Computed values

a free-standing (110) film of 8 cation layers cut from polar orthorhombic (Pca21) HfO2, polar axis c, with 1 HCl taken up on each face per 36 Å² cell; PBEsol on r2SCAN+rVV10 geometries (remark: not checked against measurements); surface energy (mean of both faces, relative to the crystal and free HCl at 0 K): 0.56 J/m2; energy relative to the bulk monoclinic (P21/c) phase and free HCl at 0 K: 220.6 meV per cation; energy of the crystal that it was cut from relative to the bulk monoclinic (P21/c) phase: 60.0 meV per cation; energy change from the bare film (per HCl taken up, negative if favorable): -2.546 eV